{"formula": "cubic perovskite AlO3Y", "sg": "No. 221", "case": "at 20 GPa", "xc": "r2SCAN", "calculated band gap [eV]": 3.52}
{"formula": "InS", "sg": "No. 194", "xc": "LDA", "shear modulus (Hill average) [GPa]": 18.10, "Young's modulus (Hill average) [GPa]": 46.31, "elastic constant C11 [GPa]": 83.34, "elastic constant C12 [GPa]": 28.68, "elastic constant C13 [GPa]": 16.57}
{"formula": "HfNSi", "sg": "No. 65", "xc": "PET-OMat-S (machine-learned potential)", "lowest optical phonon at the zone centre (negative if imaginary) [cm⁻¹]": -376.6}
{"formula": "ZnSnO3", "sg": "R32", "xc": "rigid-ion Morse (force field)", "remark": "without LO-TO splitting", "top optical phonon [cm⁻¹]": 771}
{"formula": "TiNbGe2Si2", "sg": "C2", "case": "-1.6% biaxial strain in the (100) plane", "xc": "PET-MAD-S 1.6 (machine-learned potential)", "energy relative to the unstrained cell [meV/atom]": 8.559, "mean in-plane stress, positive in tension [GPa]": -5.809}
{"formula": "AgIn", "sg": "P4mm", "case": "started as P4mm", "xc": "AM05", "remark": "doubtful", "density of states within about 0.2 eV of the Fermi level [states/eV per atom]": 0.360}
{"formula": "GeO8SiZr2", "sg": "No. 47", "xc": "PBEsol", "calculated smallest direct gap [eV]": 1.373}
{"formula": "Ge2SeSn2Te3", "sg": "No. 8", "case": "-1% uniaxial strain along [001]", "xc": "PBEsol", "remark": "doubtful: the gap is so narrow that the bands may be inverted", "hole mass (harmonic mean over directions) [m_e]": 0.289}